Calculated properties

formula, space group, theory, remark, frequency-doubling coefficient d11 [pm/V], frequency-doubling coefficient d33 [pm/V], frequency-doubling coefficient d13 [pm/V], frequency-doubling coefficient d32 [pm/V], frequency-doubling coefficient d31 [pm/V], frequency-doubling coefficient d12 [pm/V]
BaSr3Zr4O12, Pm, r²SCAN, signs depend on the cell's orientation, 0.51, -0.36, -0.16, -0.13, 0.09, -0.08